First-principles data

methylated a-SiO₂ representing SiOCH, with surface densities of 2.8 nm⁻² for Si-CH₃ and 1.4 nm⁻² for OH, reaction O-H* + RuCpEt(CO)2 → O-RuEt(CO)2* + CpH (RuCpEt(CO)2 = dicarbonyl(cyclopentadienyl)(ethyl)ruthenium) at a full inhibitor layer of acetic acid (bound by AcOH + OH* → C2H3O2* + H2O; 0.7 per nm²), 10 Pa gas pressure, 1.45 nm² cell; transition-state theory on rev-vdW-DF2//r²SCAN+rVV10 (remark: not checked against measurements; one patch of a glass that a learned potential made; the slab may have a lower form; with estimated vibrations); Arrhenius activation energy E_a with the adsorbed state as initial state, T = 250 °C: 1.63 eV; log10(k/s⁻¹) from the adsorbed state at 250 °C: -3.3; lg(k_rev/s⁻¹), T = 250 °C: 11.3; −k_B d ln k_des/d(1/T) of the gaseous product at 250 °C: 0.79 eV; base-10 logarithm of the product desorption rate constant in s⁻¹ at 250 °C: 9.9; log10 of the reactive sticking coefficient at 250 °C: -18.7
bare W(110), reaction FC6H4NH2 → C6H5FN* + H* (by N-H scission), 1.13 nm² cell, gas at 10 Pa; transition-state theory on rev-vdW-DF2//r²SCAN+rVV10 (remark: this method missed its lab check on sticking probabilities); Arrhenius activation energy E_a with the adsorbed state as initial state, T = 250 °C: 0.73 eV; log10(k/s⁻¹) from the adsorbed state at 250 °C: 6.5; lg(k_rev/s⁻¹), T = 250 °C: 3.2; log10 of the reactive sticking coefficient at 250 °C: 0.0